First-principles data

r2SCAN+rVV10 run on PtBiTe [P3m1] finished: interband ε2 (3 eV) = 12, interband ε2 (5 eV) = 6.9
DFT (r2SCAN) run on Ru5Ta2Ge [Pbam] finished: interband ε2 (3 eV) = 34, interband ε2 (5 eV) = 15